{"formula": "Ru(CH2CHCHCH2)(CO)2* fragmentation step giving Ru(CO)2* + CH2CHCHCH2* on an Ru(0001) slab", "xc": "RPBE//rev-vdW-DF2", "remark": "the saddle has no imaginary mode on a rigid slab", "E_a from the adsorbed reactant [eV]": 0.63}
{"formula": "CH2CHCHC(ads) → CHCHCHC(ads) + H(ads) on the Mo(110) surface", "xc": "optB88-vdW//rev-vdW-DF2", "remark": "the same calculation in rev-vdW-DF2 missed its lab check", "E_a from the adsorbed reactant [eV]": 0.35}